Calculated properties

hybrid DFT (HSE06) gives a Si vacancy near the SiO2 interface with fully relaxed (001)-oriented Si0.25Ge0.75 (8.0 Å from interface 1 on the Si0.25Ge0.75 side, at a site with 3 Ge and 1 Si nearest neighbours) (remark: one site in one model; one charge is only metastable; includes a wider rearrangement of the stack; not converged with the cell's size; this method missed its lab check) a Franck–Condon (vertical) charge transition level, -2 → -3, above the Si0.25Ge0.75 valence band edge of 0.99 eV, an E_relax after vertical transition (-2 → -3) of 0.15 eV, a Franck–Condon (vertical) charge transition level, -3 → -2, above the Si0.25Ge0.75 valence band edge of 0.74 eV, an E_relax after vertical transition (-3 → -2) of 0.10 eV and a ΔQ between the relaxed geometries of charge states -2 and -3 of 2.8 amu^½ Å.